Computed values

* Rb2SSb2Se3 (P1), Cs at the Rb position (next to 1 S and 5 Se), substitution level 1/8: LAK (remark: doubtful: it includes the strain energy of another functional's geometry) substitution energy E_sub 0.05 eV
* γ-O3W, Se at the W position (site 2 of 2), substitution level 1/8: DFT (PBEsol) (remark: doubtful: the cell isn't fully relaxed) substitution energy E_sub 8.49 eV